Formula & Case & Method & Remark & Result \\
\hline
bilayer of GaSe-type GaInS2 (S-In-Ga-S from the bottom) on HfSe2 with its upper layer shifted 7/12 of the cell's long diagonal from AbC CaaC stacking & sites lettered bottom to top, anions in capitals, strained to a common lattice, AbC AbbA at 1/3 & r2SCAN+rVV10 & not checked against measurements & energy relative to AbC AbbA stacking 15.78 meV per unit cell; perpendicular distance between facing atomic planes of neighbouring layers 3.218 Å; change in electrostatic potential from the bottom vacuum to the top vacuum 353.2 mV \\
bilayer of GaSe-type GaInSe2 (Se-Ga-In-Se from the bottom) on ZrSe2 midway between AbC AbbA and AbC BccB stacking & stacking sequence read from the bottom up, capital letters denote anions, lattice-matched by strain & optB86b-vdW & not checked against measurements; sensitive to the choice of valence shells & energy relative to AbC AbbA stacking 28.05 meV per unit cell; perpendicular distance between facing atomic planes of neighbouring layers 3.215 Å \\